Task: estimate the DFT-PBEsol result for a (110) film of K2CuO2 (about 11 Å thick (on the ordered crystal's own axes), with Hg for the outermost Cu).
Answer: mean distance to the closest neighbouring atom 2.112 Å, out-of-plane distance between the outermost atoms 8.297 Å and nearest-neighbour separation between a substitutional atom and the host film 1.938 Å